amorphous InGaZnO4 (cooled at 3 K/ps), Ga atom (bonded to 5 O; 3.78 Å from the defect) at an O vacancy holding two H (charge +2; as one H on metal and a hydroxyl; the missing O was bonded to 1 In, 1 Ga and 2 Zn; nearest metals Ga at 1.9 Å, Zn at 2.1 Å, Zn at 2.5 Å, In at 2.6 Å and Ga at 3.5 Å) by HSE06 on r²SCAN geometries (remark: such values missed their lab check; a learned potential made the glass; includes a lasting rearrangement of the glass) -> C_Q(⁷¹Ga) -17.7 MHz